DFT results

When a Ga atom (bonded to 5 O; 3.37 Å from the defect) at interstitial H (charge -1; as a hydroxyl; nearest metals Ga at 2.4 Å, Ga at 2.6 Å, Ga at 2.7 Å, Zn at 3.0 Å and Ga at 3.2 Å) in amorphous GaZnO_x (Ga/Zn = 5/1) is calculated with r²SCAN (remark: such values missed their lab check; a learned potential made the glass; metals trap two of the electrons), the NQCC C_Q for Ga-71 is 16.6 MHz and the asymmetry parameter η of the electric field gradient tensor is 0.84. When a Ga atom (bonded to 5 O at 1.83 to 2.17 Å) in amorphous Ga2O3 (defect-free, quenched sample 8) is calculated with HSE06 on r2SCAN geometries (remark: such values missed their lab check; a learned potential made the glass; the sign means little, as η is near 1), the NQCC C_Q for Ga-71 is -20.2 MHz. We ran r²SCAN on a Ga atom (bonded to 5 O; 3.82 Å from the defect) at interstitial H (charge -1; as H on metal; nearest metals In at 1.8 Å, Ga at 1.9 Å, Ga at 2.6 Å, In at 2.7 Å and Ga at 3.2 Å) in amorphous InGaO_x (In/Ga = 1/2) (remark: such values missed their lab check; a learned potential made the glass; usually not the lowest form at this charge) and found that its NQCC C_Q for Ga-71 is 24.4 MHz and its asymmetry parameter η of the electric field gradient tensor is 0.71. When a Ga atom (bonded to 5 O; 3.87 Å from the defect) at an O vacancy holding one H (charge -1; as H on metal; the missing O was bonded to 2 Ga and 1 Zn; nearest metals Ga at 1.6 Å, Zn at 1.8 Å, Ga at 3.1 Å, Zn at 3.4 Å and Ga at 3.5 Å) in amorphous GaZnO_x (Ga/Zn = 2/1) is calculated with HSE06 on r2SCAN geometries (remark: such values missed their lab check; a learned potential made the glass; metals trap two of the electrons), the NQCC C_Q for Ga-71 is -13.6 MHz. When a Ga atom (bonded to 4 O; 3.91 Å from the defect) at interstitial H (charge -1; as H on metal; nearest metals Ga at 1.7 Å, Zn at 1.8 Å, Ga at 2.8 Å, Ga at 3.0 Å and Ga at 3.1 Å) in amorphous In-Ga-Zn oxide (In:Ga:Zn = 1:4:1) is calculated with LAK on r2SCAN geometries (remark: such values missed their lab check; a learned potential made the glass; usually not the lowest form at this charge; the sign means little, as η is near 1), the NQCC C_Q for Ga-71 is -8.8 MHz. We ran HSE06 on r2SCAN geometries on a Ga atom (bonded to 5 O at 1.90 to 2.02 Å) in amorphous In-Ga oxide (In:Ga = 1:5) (defect-free, quenched sample 5) (remark: such values missed their lab check; a learned potential made the glass) and found that its NQCC C_Q for Ga-71 is 14.8 MHz.